Computed values

FrTh2As3 [P-6m2] by r2SCAN+rVV10 => lowest formation energy of an AB + BA antisite defect pair 4.76 eV
NiTh [Cmcm, orthorhombic], elements: metals by DFT (r2SCAN) (remark: another defect is cheaper) => lowest formation energy of an AB + BA antisite defect pair 4.55 eV
NiScAs [P63/mmc, hexagonal] by DFT (r2SCAN) (remark: another defect is cheaper) => lowest formation energy of an AB + BA antisite defect pair 3.09 eV
WSi2P4 [P63/mmc] by DFT (r2SCAN) => lowest formation energy of an AB + BA antisite defect pair 6.27 eV
Co4Fe5 [I4/mmm, tetragonal] by DFT (r2SCAN) => lowest formation energy of an AB + BA antisite defect pair 0.09 eV
VAg3S4 [Pmc21, orthorhombic] by r2SCAN+rVV10 => lowest formation energy of an AB + BA antisite defect pair 2.49 eV
AlZr4C3 [P63/mmc, hexagonal] by DFT (r2SCAN) => lowest formation energy of an AB + BA antisite defect pair 3.12 eV
Pt4SrP6 [C2/m, monoclinic] by DFT (r2SCAN) => lowest formation energy of an AB + BA antisite defect pair 5.01 eV
ZnThAsN [P4/nmm, tetragonal], elements: metals by DFT (r2SCAN) => lowest formation energy of an AB + BA antisite defect pair 3.53 eV
FeScP [Pnma, orthorhombic], elements: metals by DFT (r2SCAN) => lowest formation energy of an AB + BA antisite defect pair 2.65 eV
KCuHfS3 [Cmcm], elements: metals by DFT (r2SCAN) => lowest formation energy of an AB + BA antisite defect pair 2.21 eV
ZnNi2Co [P4/mmm, tetragonal], elements: metals by DFT (r2SCAN) => lowest formation energy of an AB + BA antisite defect pair 0.28 eV
CdAs2 [I4122, tetragonal] by r2SCAN+rVV10 => lowest formation energy of an AB + BA antisite defect pair 2.37 eV
InTe [P63/mmc, hexagonal], elements: metals by r2SCAN+rVV10 => lowest formation energy of an AB + BA antisite defect pair 3.09 eV
Co4FeMnSi2 [P4/mmm, tetragonal], elements: metals by DFT (r2SCAN) => lowest formation energy of an AB + BA antisite defect pair 0.01 eV
HfRbAsS [R3m, rhombohedral] by DFT (r2SCAN) => lowest formation energy of an AB + BA antisite defect pair 3.42 eV